Formula & Case & Theory & Remark & Result \\
\hline
amorphous InGaZnO4 of low density (4.75 g/cm³) & In atom (bonded to 6 O at 2.09 to 2.39 Å), defect-free, quenched sample 7 & DFT-r2SCAN & such values missed their lab check, which had only other elements; a learned potential made the glass & quadrupole coupling C_Q of ¹¹⁵In -223 MHz; field-gradient asymmetry η 0.83 \\
glassy In$_{2}$O$_{3}$ & In atom (bonded to 6 O at 2.10 to 2.28 Å), quenched structure 3, no defects & DFT-r2SCAN & such values missed their lab check, which had only other elements; a learned potential made the glass & quadrupole coupling C_Q of ¹¹⁵In -140 MHz; field-gradient asymmetry η 0.86 \\
amorphous In-Ga-Zn oxide (In:Ga:Zn = 10:1:1) & In atom (bonded to 5 O at 2.07 to 2.17 Å) (the lower in coupling of 2 such), defect-free, quenched sample 2 & LAK on r²SCAN geometries & such values missed their lab check, which had only other elements; a learned potential made the glass & quadrupole coupling C_Q of ¹¹⁵In 189 MHz \\